Simulation summary

DFT (r2SCAN) gives the substitutional-interstitial Cl-O pair (Cl on the Cu site) in Cu in Fm3̄m (108-site supercell, 3.53 Å apart, sharing 1 host neighbour, O beside 6 Cu) a minimum O-Cu distance of 1.92 angstrom.
HSE06//r²SCAN+rVV10 gives the removal of one surface atom as SiF4(g) on α-cristobalite SiO2(101) with 4.9 single silanols per nm², after replacing 3.7 OH per nm² by F (1.63 nm² cell) (remark: not checked against measurements; an upper bound) a ΔE_rem (minimum over sites found, any ligands supplied by the surface) of 11.35 eV.
r²SCAN+rVV10 predicts that the etch step *Sr + *OH + HF(g) + NH3(g) → *Sr-F + H2O(g) + NH3(g) (HF turning OH into H2O, with NH3 as the proton's relay, with its F going to Sr) on hydroxylated tetragonal SrTiO3(001), SrO-ended, with 3.3 OH that bridge two Sr and 3.3 lattice OH per nm² (1.21 nm² cell) (remark: the saddle covers only a later part of the step; the saddle may be that of another motion; the surface is metastable, as it has a lower form) has a Bader charge of the reacting O atom in the activated complex of -1.33 e, a Bader charge of the reacting F atom in the activated complex of -0.82 e and a Bader charge of the reacting N atom in the activated complex of -1.18 e.
DFT (r2SCAN) gives a Ga atom (bonded to 5 O; to 4 O without the defect; 2.43 Å from the defect) at interstitial H (charge -1; as a hydroxyl; nearest metals Ga at 2.4 Å, In at 2.5 Å, Ga at 3.0 Å, In at 3.3 Å and Ga at 3.3 Å) in amorphous In-Ga-Zn oxide (In:Ga:Zn = 1:2:1) (remark: such values missed their lab check; a learned potential made the glass; metals trap two of the electrons, and in HSE06 such forms are almost never as stable as charge +1; includes a lasting rearrangement of the glass) a ⁷¹Ga NMR quadrupolar coupling parameter C_Q of -9.0 MHz and a quadrupole asymmetry parameter η of 0.67.
r²SCAN-D4//ωB97X-D3(BJ) gives the gas-phase dissociative ionization e⁻ + BH2(NMe2) → BH(NMe2)⁺ + H + 2 e⁻ (remark: not checked against measurements) a thermochemical threshold at 0 K of 10.85 eV.
PBEsol ΔSCF on r²SCAN geometries gives a beryllium dopant on a hafnium site in monoclinic HfO₂ in P2₁/c (charge -2, atom: O with 1 Be at 1.53 Å and 2 Hf at 2.05 to 2.11 Å, 1.5 Å from the defect) (remark: such values missed their lab check) an O 1s core-level shift relative to the same site in the perfect crystal of -0.26 eV and a ΔE_B(O 1s) relative to the perfect-crystal O site average of -0.50 eV.
DFT (LDA) gives monoclinic (P21/c) HfO₂ with Si on 12.5% of cation sites, the dopants filling adjacent cation planes in turn, normal to the polar phase's b axis (stress-free, Hf28Si4O64 cell) a mean static k value at fixed strain of 18.1, a smallest principal static relative permittivity, strain-clamped of 15.4, an intermediate principal static dielectric constant at constant strain of 17.3 and a highest principal component of the static clamped-strain permittivity of 21.6.
hybrid DFT (HSE06) gives interstitial Si in 2H-WSe2 in P63/mmc (remark: a lower state may be missing; a further charge may be stable; this method missed its lab check) an upper limit of the stable charge-state range of 2 e and a lowest stable net charge of -2 e.
ωB97M-V//ωB97X-D3(BJ) gives gaseous AlMe2(OMe) (name: methoxodimethylaluminium) (remark: not checked against measurements) an IP_vert of 9.80 eV and an adiabatic IE of 9.05 eV.
r²SCAN ΔSCF on HSE06 geometries predicts that an In atom (bonded to 6 O at 2.07 to 2.46 Å; 3.1 Å from the defect's centre; 1.4 Å into the amorphous In3GaZn2O8 from the interface) at interstitial H (charge +1; 1.2 Å into the amorphous Al2O3 from the interface) in a stack of a-Al₂O₃-coated a-In₃GaZn₂O₈ (remark: atoms' shifts narrowly missed their lab check; one small model of the interface; includes a wider rearrangement of the stack) has an In 3d chemical shift relative to the same atom in the absence of the defect of 0.39 eV.
LAK on r²SCAN geometries gives the β polymorph of Ga₂O₃ (C2/m) with 9.5×10²⁰ cerium atoms per cm³ in place of 2.5% of its gallium atoms (periodic array of neutral dopants, site beside 6 O, at the undoped r2SCAN lattice, no spin-orbit coupling) (remark: not checked against measurements; one dopant per cell can't show mixed charge states; dopant states pin the Fermi level, so the carrier count is an estimate) a ratio of free-electron concentration to dopant concentration of 0.26.
rev-vdW-DF2 gives an ordered monolayer of the amine C4H11N (R-NH2 → RNH2*, R = butyl) on Ru(0001) (clean surface) (4.54 molecules per nm², 2 per cell) (remark: this kind of calculation missed its lab check; such changes were mostly too negative) a coating-induced work function change of -2.93 eV.
HSE06 on r²SCAN+rVV10 geometries predicts that polar orthorhombic (Pca21) HfO2 with Si on 6.25% of the cation sites ((001) film at -3% biaxial strain, one quasi-random Hf30Si2O64 cell, uniform polarization reversal with the polar and spacer layers swapping roles) has a calculated E_g (at the transition state) of 6.05 eV.
ωB97M(2)//PBE0-D3(BJ) gives the gas-phase reaction InH3 + HF → InH2F + H2 (remark: not checked against measurements; the barrier from the reactants' complex may be much higher) an enthalpy of activation at 298 K (one step, relative to separated reactants) of 13.1 kJ mol⁻¹.
DFT (r2SCAN) predicts that Mg-doped wurtzite ZnO with Mg on 33.3% of cation sites ((0001) film at +1% biaxial strain, one quasi-random Zn32Mg16O48 cell, single domain) (remark: not checked against measurements) has a C11 of 203 GPa, a C12 of 115 GPa, a C13 of 103 GPa, a C33 of 174 GPa and a C44 of 47 GPa.
transition-state theory on ωB97M(2)//PBE0-D3(BJ) gives the gas-phase reaction SiH3(NHEt) → SiH4 + HN=CHMe (remark: not checked against measurements) a log10 of the first-order rate coefficient at the high-pressure limit, in s⁻¹, at 200 °C of -23.2, a log10 of the first-order rate coefficient at the high-pressure limit, in s⁻¹, at 300 °C of -16.9 and a log10 of the first-order rate coefficient at the high-pressure limit, in s⁻¹, at 400 °C of -12.5.
r²SCAN + spin-orbit coupling + Boltzmann transport with a constant mean free path predicts that Lu₃Cu₄Ge₄ in Immm (r2SCAN structure, axes a < b < c) (remark: the same calculation in r2SCAN missed its lab check; so anisotropic that a polycrystal's value can lie far from the mean) has a 295 K Hall concentration (unsigned, from the mean Hall coefficient) of 0.904 ×10²² cm⁻³ and a 295 K Hall mobility per nm of MFP of 2.31 cm² V⁻¹ s⁻¹.
LAK on r²SCAN geometries predicts that an In atom (bonded to 6 O at 2.11 to 2.32 Å) in a-In–Ga–Zn–O with cation ratio In:Ga:Zn = 4:1:1 (defect-free, quenched sample 4) (remark: such values missed their lab check, which had only other elements; a learned potential made the glass) has a ¹¹⁵In quadrupole coupling C_Q (eQV_zz/h) of -213 MHz.
DFT (r2SCAN) predicts that an O atom (bonded to 2 In, 1 Ga and 1 Zn; 2.71 Å from the defect) at an O vacancy holding one H (charge +1; as H on metal; the missing O was bonded to 1 In and 2 Zn; nearest metals Zn at 2.0 Å, In at 2.1 Å, Zn at 2.3 Å, Ga at 2.8 Å and Ga at 3.0 Å) in InGaZnO₄ (amorphous) (remark: not checked against measurements; a learned potential made the glass; without the cell's charged background, about 0.2 eV higher per unit of positive charge; with the core hole its sign may differ) has an O 1s BE shift (initial state only) vs. mean O BE of the defect-free film of 0.60 eV and a ΔE_B(O 1s, initial state) with respect to the same site in the defect-free cell of 0.20 eV.
optB88-vdW//r²SCAN+rVV10 predicts that the reaction BuNH2 → C4H10N* + H* (by C-H scission, with the H going to the surface's N; BuNH2 = butylamine) on clean TiN (100) facet (1.16 nm² cell) (remark: not checked against measurements) has a ΔE_rxn (separated reactants → adsorbed products) of 0.02 eV.
LDA on r²SCAN+rVV10 geometries predicts that a free-standing (001) film of 4 cation layers cut from polar orthorhombic (Pca21) ZrO2 (polar axis c, bare, faces named by its polarization as cut) (remark: not checked against measurements; the film left that phase as it relaxed, and what it became depends on the search) has a surface excess energy per unit area relative to the parent crystal, averaged over both sides of 1.719 J/m², a relative energy with the bulk monoclinic (P21/c) phase set to zero of 756.0 meV per cation and a vacuum level offset ΔE_vac (positive polar face minus negative polar face) of 0.00 eV.
HSE06 on r²SCAN geometries predicts that an O atom (bonded to 3 In at 2.06 to 2.15 Å) (the lower in coupling of 2 such) in amorphous In-Ga-Zn oxide (In:Ga:Zn = 3:1:1) (defect-free, quenched sample 1) (remark: such values missed their lab check; a learned potential made the glass) has a ¹⁷O QCC (C_Q) of -3.18 MHz.
DFT-PBEsol predicts that randomly placed Al vacancies in NiAl in Pm-3m (6.1 per 100 lattice sites, or 12% of the Al sites) has a smallest nearest-neighbour separation between aluminum atoms of 2.73 angstrom, a smallest separation between any aluminum atom and its nearest nickel neighbour of 2.36 angstrom and a smallest nearest-neighbour separation between nickel atoms of 2.45 angstrom.
PBEsol on r²SCAN+rVV10 geometries gives a shorted capacitor of polar (Pca21) Hf0.5Zr0.5O2 (001) between Mo(110) electrodes (8 cation planes thick, ordered alloy, bcc Mo strained to fit the film, abrupt single-domain model, polarization counted from cubic fluorite, with Ta in place of all the outermost cations and 1/2 O added for each outermost cation at its top interface, polarized toward the top interface) (remark: not checked against measurements) an out-of-plane electric field E_z inside the film (negative if antiparallel to P) of -2.1 MV/cm.